Simulation summary

orthorhombic ZrPdGe in Pnma, DFT-r2SCAN optimised structure, b_0 < a_0 < c_0 by r2SCAN + SOC + Boltzmann transport with a constant mean free path (remark: the same calculation in r2SCAN missed its lab check; its Fermi surface is small, so slight doping could change this greatly) -> apparent carrier density from the size of the mean Hall coefficient at 295 K 0.186 ×10²² cm⁻³, Hall mobility at 295 K per nm of mean free path 1.80 cm²/(V s)